DFT results

* zinc-blende Si₀.₅Ge₀.₅ [No. 216]: GGA-PBEsol longitudinal speed of sound in a polycrystal 6.308 km/s, transverse speed of sound in a polycrystal 3.771 km/s, elastic Debye temperature 446.9 K
* Pb₃GeSn₂ [No. 44], (010) in-plane biaxial strain of +1.5%: GGA-PBE density of states within about 0.2 eV of the Fermi level 0.213 states/eV per atom, energy relative to the unstrained cell 3.249 meV/atom, mean in-plane stress, positive in tension 0.878 GPa
* Fe4Ir2PtNi [C2/m]: GGA-PBEsol density of states within about 0.2 eV of the Fermi level 1.068 states/eV per atom, spin polarisation near the Fermi level 4.89 %, largest spin moment on one atom 2.592 μB
* RuCoNi₃Al₅ [No. 38], uniaxial [010] strain of +1.5%: GGA-PBE lattice constant a 2.953 Å, lattice constant b 4.136 Å, lattice constant c 20.38 Å, density 6.285 g/cm³, mean distance to the nearest neighbour 2.498 Å, shortest distance from Ni to its first shell of neighbours 2.488 Å
* HfSi [Fm-3m]: optB88-vdW calculated band gap 0.00 eV
* Sc₃NiC₄ [No. 71]: GGA-PBEsol density of states within about 0.2 eV of the Fermi level 0.282 states/eV per atom
* CdZn₅O₆ [No. 8], uniaxial [100] strain of -1%: GGA-PBE hole mass (harmonic mean over directions) 0.309 m_e, energy relative to the unstrained cell 0.463 meV/atom, uniaxial stress, positive in tension -1.008 GPa
* Ge5SiP6 [Cm], +2.4% uniaxial strain along [100]: PBE+D3(BJ) volume 20.0 Å³ per atom
* NbVN₂ [No. 174], (0001) in-plane biaxial strain of +1.5%: GGA-PBEsol density of states within about 0.4 eV of the Fermi level 0.195 states/eV per atom, energy relative to the unstrained cell 10.20 meV/atom, mean in-plane stress, positive in tension 11.05 GPa
* ReMoO₆ [No. 65]: GGA-PBE calculated band gap 0.00 eV
* LiNbS₃ [No. 161]: HSE06@PBE calculated band gap 1.52 eV
* Pt₅PdGe₂Si [No. 38]: r²SCAN formation energy -0.52 eV per atom
* MgY₄ScRh₂ [No. 166]: GGA-PBE density of states within about 0.2 eV of the Fermi level 0.908 states/eV per atom
* Na3In [I4/mmm], at 2 GPa: GGA-PBEsol volume 25.8 Å³ per atom
* AlVO4 [P-421m]: PBE0 calculated band gap 2.79 eV
* NbOTe [Cmmm]: WC calculated band gap 0.00 eV
* S₂MoO₉ [No. 123]: GGA-PBEsol formation energy -0.58 eV per atom
* IrCu₂Al [No. 160], pressurized to 2.5 GPa: DFT-LDA density of states within about 0.2 eV of the Fermi level 0.430 states/eV per atom
* Hf3TiNb2N6 [C2/m], -3% uniaxial strain along [001]: PET-OMat-S (machine-learned potential) volume 11.0 Å³ per atom
* InGaAlSb₃ [No. 156]: PET-OMat-S (machine-learned potential) lowest optical phonon at the zone centre (negative if imaginary) 31.82 cm⁻¹
* CsCl-type CoAl, (001) in-plane biaxial strain of +0.5%: EAM (force field) volume 13.1 Å³ per atom
* La₅Os₃CoO₁₆ [No. 2]: PBE+U largest spin moment on one atom 2.670 μB
* Ag6InSi [P4/mmm]: GGA-PBEsol formation energy 0.03 eV per atom
* ScInSi₂O₇ [No. 5], (001) in-plane biaxial strain of -1%: GGA-PBEsol lattice constant a 6.505 Å, lattice constant b 8.496 Å, lattice constant c 4.761 Å, density 4.236 g/cm³, mean distance to the nearest neighbour 1.717 Å, shortest distance from Sc to its first shell of neighbours 2.072 Å
* Ba₂ScNbO₆ [No. 123]: B3LYP calculated smallest direct gap 2.325 eV
* Sr₂MnNiO₆ [No. 123]: GGA-PBEsol volume 10.8 Å³ per atom
* CuPt-ordered GaP₀.₅As₀.₅ [No. 160], +2.4% [0001] uniaxial strain, lateral dimensions fixed: GGA-PBE energy relative to the unstrained cell 5.269 meV/atom, uniaxial stress, positive in tension 3.291 GPa
* In₄SSeTe₄ [No. 12], pressurized to 4 GPa: PBE+D3(BJ) calculated band gap 0.00 eV
* ZnSnN₂ [No. 160]: GGA-PBEsol volume 13.5 Å³ per atom
* MgCo6Si4Ge2 [P3m1], +2% biaxial strain in the (0001) plane, other dimensions held: r²SCAN calculated band gap 0.00 eV
* ilmenite-type MgSiO₃: rigid-ion Morse (force field) energy relative to the Ibam structure 91.88 meV/atom
* CuAu-ordered In₀.₅Ga₀.₅P [No. 115]: DFT-LDA bulk modulus 77 GPa